Simulation summary

At the PET-OMat-S (machine-learned potential) level, indium selenide (In6Se7) (space group P2_1/m, no. 11) (+0.8% uniaxial strain along [010]) shows an E(ε) − E(0) of 0.280 meV per atom and a uniaxial normal stress (compression negative) of 0.410 GPa.
At the PBE level, GeSiO4 (space group Cmmm, no. 65) (-2.4% uniaxial strain along [100]) shows an E(ε) − E(0) of 7.878 meV per atom and a uniaxial normal stress (compression negative) of -11.70 GPa.
According to PET-OMAD-S+D3(BJ) (machine-learned potential), cadmium zinc selenide (CdZnSe2) (space group R3m, no. 160) (-1% biaxial strain in the (0001) plane) has an E(ε) − E(0) of 1.521 meV per atom and an average in-plane normal stress (+ tensile, − compressive) of -1.010 GPa.
At the PET-OMat-S (machine-learned potential) level, Ga4AlP4As (space group Imm2) (-0.8% biaxial strain in the (001) plane) shows an E(ε) − E(0) of 1.094 meV per atom and an average in-plane normal stress (+ tensile, − compressive) of -1.023 GPa.
At the PET-OMAD-S+D3(BJ) (machine-learned potential) level, W4Se7S (space group Cm, no. 8) (-1% biaxial strain in the (001) plane) shows an E(ε) − E(0) of 1.873 meV per atom and an average in-plane normal stress (+ tensile, − compressive) of -1.714 GPa.
According to MACE-MPA-0+D3(BJ) (machine-learned potential), magnesium zinc oxide (MgZnO2) (space group P3m1, no. 156) (+2.4% biaxial strain in the (0001) plane) has an E(ε) − E(0) of 8.085 meV per atom and an average in-plane normal stress (+ tensile, − compressive) of 4.312 GPa.
According to Tersoff (force field), SiGe (space group P3m1, no. 156) (-2% uniaxial strain along [0001]) has an E(ε) − E(0) of 4.371 meV per atom and a uniaxial normal stress (compression negative) of -3.289 GPa.
According to LDA, gray As (+2.4% uniaxial strain along [1-100]) has an E(ε) − E(0) of 4.159 meV per atom and a uniaxial normal stress (compression negative) of 2.647 GPa.
At the PBEsol level, scandium aluminum nitride (Sc3AlN4) (space group P4/mmm, no. 123) (+2.4% uniaxial strain along [110], other dimensions held) shows an E(ε) − E(0) of 6.920 meV per atom and a uniaxial normal stress (compression negative) of 8.638 GPa.
At the PET-OMat-S (machine-learned potential) level, cubic BaTiO3 (space group Pm-3m, no. 221) (+2% biaxial strain in the (001) plane, other dimensions held) shows an E(ε) − E(0) of 11.55 meV per atom and an average in-plane normal stress (+ tensile, − compressive) of 6.685 GPa.
According to PBE+D3(BJ), a nanosheet of InSbTe3 (+0.8% biaxial strain in its plane) has an E(ε) − E(0) of 0.628 meV per atom and a mean normal membrane stress (tension positive) of 0.590 N/m.
At the PBEsol level, natrite (Na2CO3) (-1% biaxial strain in the (010) plane) shows an E(ε) − E(0) of 0.849 meV per atom and an average in-plane normal stress (+ tensile, − compressive) of -0.936 GPa.
According to rev-vdW-DF2, InScN2 (space group P3m1) (-2% uniaxial strain along [1-100]) has an E(ε) − E(0) of 2.510 meV per atom and a uniaxial normal stress (compression negative) of -2.606 GPa.
According to PBE, lutetium scandium tantalum oxide (LuScTa2O8) (space group P2, no. 3) (+0.8% biaxial strain in the (001) plane) has an E(ε) − E(0) of 1.183 meV per atom and an average in-plane normal stress (+ tensile, − compressive) of 2.151 GPa.
According to PET-MAD-S 1.6 (machine-learned potential), Zn5S3Te2 (space group R3m) (-3% uniaxial strain along [11-20]) has an E(ε) − E(0) of 5.607 meV per atom and a uniaxial normal stress (compression negative) of -2.540 GPa.
At the PET-OMat-S (machine-learned potential) level, thallium chloride (TlCl) (space group Cmcm, no. 63) (+0.5% biaxial strain in the (100) plane) shows an E(ε) − E(0) of 0.109 meV per atom and an average in-plane normal stress (+ tensile, − compressive) of 0.099 GPa.